Compound  Symmetry  System  Method  Average outward displacement of the defect's nearest neighbors [Å]  Largest displacement of a host atom [Å]
monoclinic PbCdSn₂Te₄  P2/m, No. 10  neutral Pb vacancy, supercell of 32 atoms  r2SCAN  -0.013  0.172